First-principles data

With r²SCAN, we obtain for SrAl2S4 (strontium thioaluminate) (Cccm, no. 66) a m*_DOS,e of 1.04 m₀, a valence-band DOS effective mass of 3.01 m₀, a minimum CB to CB+1 separation ΔE_min around the CBM of 0.20 eV, a lightest principal electron mass of 0.52 m₀, a m*_e along the heaviest axis of 1.91 m₀ and an energy of the lowest opposite-spin conduction state above the conduction band minimum of 0.00 eV. With r²SCAN, we obtain for tetragonal barium gadolinium tantalum oxide a volume per atom of 15 Å³/atom. Calculations on the (131) surface of Sc6SbSe5 (C2/m) with r²SCAN yield a surface energy per unit area of 0.5 J/m². With r²SCAN, we obtain for the lutetium actinium oxide LuAcO3 (Pnma, no. 62) a formation energy from the elements of -3.8 eV per atom. Calculations on the (131) surface of hafnium titanium silicide HfTi3Si2 (Fmm2, no. 42) with r²SCAN yield a surface energy per unit area of 2.3 J/m². With RPBE, we obtain for the Sc-Pd-Sn compound ScPd2Sn2 (Pmmn, no. 59) (remark: +1.38 eV and +1.69 eV on other faces) a hydrogen adsorption energy minus sulfur adsorption energy calculated with the RPBE functional of 1.73 eV. With r²SCAN, we obtain for the (11-20) surface of Pd-Pt-Bi compound PdPtBi2 (P-3m1, no. 164) (remark: on (11−20), next to Pd and Pt) a final-state energy for H2S dissociation onto adjacent sites (r2SCAN) of -0.95 eV. Calculations on the strontium zirconium oxide Sr3ZrO5 (I4/mcm, no. 140) with HSE yield a calculated minimum direct energy gap of 4.16 eV. With HSE, we obtain for Sr6CaHf(BO3)6 (R-3, no. 148) a calculated minimum direct energy gap of 6.50 eV. With RPBE, we obtain for the (110) surface of platinum silver sulfide PtAg2S (Cmcm, no. 63) an electron work function of 4.0 eV. With r²SCAN, we obtain for the Ca-Pd-In compound CaPdIn5 (P4/mmm, no. 123) a ρ of 7.19 g/cc, an E_compound − E_competing phases of 13 meV/atom, an E_coh per atom of 3.06 eV per atom and a density of states at the Fermi energy of 0.35 per eV per atom. Calculations on the (110) surface of pyrochlore-type scandium pyrosilicate with r²SCAN yield a surface energy per unit area of 1.4 J/m². Calculations on CaCd4O5 (P-6m2) with r²SCAN yield a shear modulus G of 27 GPa and a Young's modulus of elasticity of 76 GPa. With r²SCAN, we obtain for ZnGa2Se4 (zinc selenogallate) (P-42m, no. 111) a volume per atom of 24 Å³/atom. Calculations on interstitial O in Al2SnO5 (Cmcm) with r²SCAN, against HSE06's band edges yield a donor level below the CBM of 3.52 eV, an acceptor energy level E_A measured from the top of the valence band of 2.57 eV and an ionization energy of the deepest defect level, measured from the nearer band edge of 2.53 eV. Calculations on NiSi26C27 (F-43m, no. 216) with r²SCAN yield a volume per atom of 10 Å³/atom. With r²SCAN, we obtain for the Co-Au compound Co14Au (P42/mnm, no. 136) a calculated band gap of 0.0 eV. With RPBE, we obtain for the (001) surface of titanium manganese boride Ti3MnB4 (Pmmm, no. 47) an E_ads(H) from RPBE of -0.588 eV, a RPBE E_ad(CO) of -3.16 eV and a ΔE(*H) − ΔE(*CO) (GGA-RPBE) of 2.57 eV. Calculations on the lutetium ruthenium boride LuRu3B2 (P6/mmm, no. 191) with r²SCAN yield a shear modulus G of 114 GPa and a Young's modulus of elasticity of 296 GPa. With r²SCAN+rVV10, we obtain for 1T-NbTe2 (P-3m1) an E_exfol of 24.26 meV Å⁻². With r²SCAN+rVV10, we obtain for the magnesium zinc arsenide Mg2ZnAs2 (P3m1, no. 156) an elongation of the Wulff shape of 1.072. Calculations on Rb7Na4PbCe4F24 (P2, no. 3) with r²SCAN+U yield a shear modulus G of 15 GPa and a Young's modulus of elasticity of 39 GPa. With the study of doping limits (r²SCAN+rVV10, against HSE06's band edges), we obtain for Si3As4 (I-42m, no. 121) a p-type pinning energy relative to the VBM of -0.43 eV and an n-type doping limit below the conduction band minimum of -0.743 eV. With HSE, we obtain for the strontium samarium aluminum oxide SrSmAlO4 (I4mm, no. 107) (remark: 4f levels left out) a calculated band gap of 4.9 eV. Calculations on LiVO3 (lithium metavanadate) (P-1, no. 2) with r²SCAN yield a ρ of 2.89 g/cc, an E_compound − E_competing phases of -8 meV/atom and an E_coh per atom of 5.49 eV per atom. As measured, LiVO3 (monoclinic, C2/c) has a density of 3.0005 g/cm³. With r²SCAN, we obtain for GdWO4Cl (C2/m, no. 12) a B_0 of 74 GPa. Calculations on the yttrium platinum selenide Y2PtSe (R-3m, no. 166) with HSE yield a calculated band gap of 0.0 eV. Calculations on Na2CO3 (P63/mmc) with HSE yield a calculated minimum direct energy gap of 5.25 eV. Calculations on Be2Si2As3P (C2, no. 5) with r²SCAN yield a calculated minimum direct energy gap of 1.34 eV. With r²SCAN, we obtain for the (001) surface of Li3BN2 (lithium boronitride) (P21/c, no. 14) an IP of 3.7 eV. With r²SCANh, we obtain for Ag8Hf4(AsO4)(PO4)7 (P1, no. 1) a calculated band gap of 3.2 eV. Calculations on the W-Mo compound W7Mo (Im-3m, no. 229) with GGA-PBEsol yield a formation energy from the elements of 0.0 eV per atom.